DFT results

Formula	System	Theory	Remark	Hafnium 4f7/2 ionisation energy referred to the adsorbate-free surface's vacuum level after calibration against a single measured line [eV]
amorphous HfO2 with 6.7 OH per nm²	Hf atom (bonded to 4 Cl, and to 2 O of the surface) of intact adsorbed HfCl4, coverage 0.84 per nm²	PBEsol ΔSCF on r2SCAN+rVV10 geometries	its lab check passed, but had no case like this; one small patch, and a learned potential made the glass; its calibration, in a metal, may not carry over; less sure for a transition metal in a compound	21.31